First-principles data

RbCdInBr6 (space group P312) by PBEsol → C33 12.16 GPa, C44 5.40 GPa, Poisson's ratio (Voigt–Reuss–Hill average) 0.331, aggregate compressional wave velocity VP 2.244 km/s, transverse sound velocity vt of the polycrystalline aggregate 1.129 km/s, Debye temperature from elastic constants 114.0 K
SrRh2B2N (space group I4/mmm) by HSEsol → C33 373.1 GPa, C44 79.52 GPa, Poisson's ratio (Voigt–Reuss–Hill average) 0.331, aggregate compressional wave velocity VP 6.365 km/s, transverse sound velocity vt of the polycrystalline aggregate 3.196 km/s, Debye temperature from elastic constants 464.2 K